First-principles data

Ru$_{2}$SrGe$_{2}$ [No. 139], r2SCAN structure
functional: r²SCAN
mean Fermi velocity v$_{F}$: 4.35 ×10⁵ m/s

CuTi$_{2}$ [No. 139], r2SCAN structure
functional: LAK
mean Fermi velocity v$_{F}$: 4.76 ×10⁵ m/s